optB86b-vdW run on parallel WSi2N4 bilayer halfway between AbBcBbA BcCaCcB and AbBcBbA CaAbAaC stacking, +2% in-plane biaxial strain, sites labeled bottom to top, uppercase for anions and lowercase for cations (remark: not checked against measurements) finished: stacking energy relative to AbBcBbA BcCaCcB = 14.01 meV per unit cell, distance from the top atomic plane of the lower layer to the bottom atomic plane of the upper layer = 3.070 Å
r2SCAN+rVV10 run on bilayer of WSiGeN4 (N-Ge-N-W-N-Si-N from the bottom) on MoSi2N4 in AbBcBbA CaAbAaC stacking, stacking notation starts at the bottom, capitals mark anions, common in-plane lattice imposed on the layers (remark: not checked against measurements) finished: stacking energy relative to AbBcBbA BcCaCcB = 4.06 meV per unit cell, distance from the top atomic plane of the lower layer to the bottom atomic plane of the upper layer = 2.937 Å, electrostatic potential step Δφ across the slab (vacuum above minus below) = 462.7 mV, interlayer shear mode frequency in the rigid-layer approximation = 16.6 cm-1, rigid-layer LBM frequency = 30.9 cm-1, net number of electrons transferred per unit area from the lower layer to the upper layer = 1.79 ×10¹² cm⁻²
HSE06-D3(BJ) on r2SCAN+rVV10 geometries run on bilayer of WSiGeN4 (N-Ge-N-W-N-Si-N from the bottom) on WSiGeN4 (N-Si-N-W-N-Ge-N from the bottom) in AbBcBbA AbBcBbA stacking, stacking written from the bottom layer up, anion sites capitalized (remark: not checked against measurements; sensitive to the layer spacing, which this method didn't relax) finished: stacking energy relative to AbBcBbA BcCaCcB = 97.95 meV per unit cell